First-principles data

According to PET-OMat-S (machine-learned potential), La1 Na1 Pd10 [#191] has a formation energy of -0.30 eV per atom.
According to GGA-PBE, ScRuFe2O6 [R3] has a formation energy of -1.68 eV per atom.
At the GGA-PBE level, ScLuIn2O6 [P-3m1] shows a formation energy of -2.50 eV per atom.
According to DFT-LDA, PbSnO2 [P4mm] has a formation energy of -1.45 eV per atom.
According to DFT-LDA, Si4 Ti3 Zr1 [#6] has a formation energy of -0.87 eV per atom.
At the GGA-PBEsol level, Au3 Rb1 S2 [#12] (remark: doubtful: it includes the strain energy of another functional's geometry) shows a formation energy of -0.25 eV per atom.
According to GGA-PBE, Ge1 N8 Si3 Sn2 [#6] (remark: doubtful) has a formation energy of -0.35 eV per atom.
According to DFT-LDA, SnGeSi6 [Cm] (Cm order with 50% unlike pairs) has a formation energy of 0.08 eV per atom.
At the DFT-LDA level, O6 Pb1 Sn1 Sr1 Ti1 [#131] (remark: doubtful: it includes the strain energy of another functional's geometry) shows a formation energy of -2.56 eV per atom.
At the GGA-PBEsol level, Al1 N3 Sc2 [#139] shows a formation energy of -1.74 eV per atom.
At the rev-vdW-DF2 level, In3B3N5P [P-6m2] shows a formation energy of 0.84 eV per atom.
At the GGA-PBEsol level, Pb4 S1 Se1 Te2 [#123] shows a formation energy of -0.40 eV per atom.
According to GGA-PBEsol, Se1 Te7 V2 W2 [#156] (remark: doubtful: it includes the strain energy of another functional's geometry) has a formation energy of -0.25 eV per atom.
At the SevenNet-0+D3(BJ) (machine-learned potential) level, Mg4 N8 Si1 Sn1 Zr2 [#1] shows a formation energy of -1.10 eV per atom.
According to GGA-PBE, Al2 C1 O1 V4 [#164] (remark: doubtful: it includes the strain energy of another functional's geometry) has a formation energy of -0.78 eV per atom.
At the SCAN level, Ag1 Li1 Nb2 O6 [#155] (remark: doubtful: it includes the strain energy of another functional's geometry) shows a formation energy of -2.33 eV per atom.